According to r2SCAN, Ni₃RhGe₂ in #26 has an average interband ε₂ between 800 and 2500 nm of 39.